DFT results

With r2SCAN, we obtain for H-phase Ti2CS a width of the energy window where the principal components of Re ε differ in sign of 0.00 eV, a C* of 12, a L* colour parameter of 73, an a* (CIE 1976 L*a*b*) of 2, a b* color value (+ yellow, − blue) of 12 and a lowest plasma energy ħω_p over all polarisations of 2.44 eV.
Calculations on Ta5Ge3B in P63/mcm, #193 with r2SCAN+rVV10 yield a width of the energy window where the principal components of Re ε differ in sign of 0.00 eV, a C* of 4, a L* colour parameter of 78, an a* (CIE 1976 L*a*b*) of 0.00, a b* color value (+ yellow, − blue) of 4 and a lowest plasma energy ħω_p over all polarisations of 3.44 eV.